Within LAK on r²SCAN geometries, an H atom (of a hydroxyl; nearest O at 0.968 and 2.86 Å; its O has Ga at 1.93 Å (which has 4 O), Zn at 2.03 Å (5 O)) at interstitial H (charge -1; as a hydroxyl; nearest metals Ga at 2.4 Å, Zn at 2.5 Å, In at 3.1 Å, Ga at 3.4 Å and Zn at 3.6 Å) in underdense amorphous InGaZnO4 of density 5.53 g/cm³ (remark: such values missed their lab check, which had only other elements; a learned potential made the glass; metals trap two of the electrons, and in HSE06 such forms are almost never as stable as charge +1; includes a lasting rearrangement of the glass) is found to have a quadrupole coupling C_Q of ²H of 0.296 MHz and a field-gradient asymmetry η of 0.04.